Simulation summary

reaction SiHI3* → SiI3* + H* on Ru/Si-terminated CsCl-type RuSi(110) / rev-vdW-DF2 (remark: this method missed its lab check; the path may rise further; it probably has a faster way to split; only an estimate, as no saddle converged) / transition-state energy relative to the adsorbed reactant 0.21 eV / ETS relative to the gas-phase reactant -0.93 eV
zinc blende Al0.67Sc0.33N with In on 8.33% of the cation sites, stress-free, one quasi-random Al28Sc16In4N48 cell / LDA (remark: not checked against measurements) / E − Ewz 91.7 meV per formula unit
reaction Mo(CH3C(CH2)(CH3)N)((CH3)3CN)* → Mo((CH3)3CN)* + CH3C(CH2)(CH3)N* on Mo/N-terminated β-Mo2N(001) / harmonic transition-state theory on rev-vdW-DF2 (remark: this method missed its lab check on barriers; the program warned about an electronic state) / log10 kf(200 °C) in s⁻¹ -2.9 / log10 kf(300 °C) in s⁻¹ -0.2 / log10 kf(400 °C) in s⁻¹ 1.8 / lg(k_rev/s⁻¹) at 300 °C, site-normalised, unit coverages 9.3
amorphous multicomponent oxide with In, Ga and Zn cations in a mole ratio of 5:1:3, O atom (bonded to 3 In and 1 Zn; 2.79 Å from the defect) at an O vacancy (charge 0; the missing O was bonded to 3 In and 1 Zn; nearest metals Zn at 1.6 Å, In at 2.0 Å, In at 2.2 Å, In at 2.4 Å and In at 3.6 Å) / r²SCAN (remark: not checked against measurements; a learned potential made the glass; it may ionize in a larger cell; with the core hole its sign may differ) / initial-state ΔBE(O 1s) vs. the O mean in the defect-free film -0.22 eV / change in the atom's initial-state O 1s binding energy on introducing the defect 0.29 eV
2H-aluminium nitride, P interstitial / DD-RSH-CAM (remark: a lower state may be missing; this method missed its lab check on levels) / ZPL (e⁻ capture at q = +1) 3.30 eV / Franck–Condon relaxation energy on electron trapping by the +1 charge state 3.23 eV / mean energy of the phonons coupled to electron capture by a center of charge +1 39 meV / lower limit on the Huang–Rhys factor for electron capture by a center of charge +1 83.5 / classical electron capture barrier ΔEb (initial charge +1) 0.00 eV
gaseous HfCl4(py), name: tetrachloro(pyridine)hafnium / ωB97M-V//ωB97X-D3(BJ) (remark: not checked against measurements) / vertical ionization energy 10.50 eV / adiabatic IP 9.53 eV / E(neutral) − E(anion) with both at the neutral equilibrium geometry 0.77 eV / EA (adiabatic) 1.44 eV / vertical detachment energy of the anion 2.14 eV
germanium-I, S-vacancy complex, at the measured lattice, charge -2, atom: Ge with 1 S at 2.41 Å and 3 Ge at 2.45 to 2.48 Å, 2.4 Å from the defect / HSE06 ΔSCF on r2SCAN geometries (remark: such values missed their lab check; one k-point can split like atoms by about 0.3 eV) / Ge 2p binding energy shift with respect to the pristine bulk 0.38 eV
amorphous multicomponent oxide with In, Ga and Zn cations in a mole ratio of 1:1:2, Ga atom (bonded to 4 O; 3.98 Å from the defect) at interstitial H (charge +1; as a hydroxyl; nearest metals Zn at 2.4 Å, Zn at 2.6 Å, Zn at 2.9 Å, In at 2.9 Å and In at 3.4 Å) / r²SCAN (remark: not checked against measurements; a learned potential made the glass; without the cell's charged background, about 0.2 eV higher per unit of positive charge; with the core hole its sign may differ) / initial-state ΔBE(Ga 1s) vs. the Ga mean in the defect-free film -0.03 eV / change in the atom's initial-state Ga 1s binding energy on introducing the defect 0.05 eV